Calculated properties

Li3LaAg2Au2 (space group C2/m) | PBEsol | mean distance from Au to its 10 nearest neighbours 2.903 Å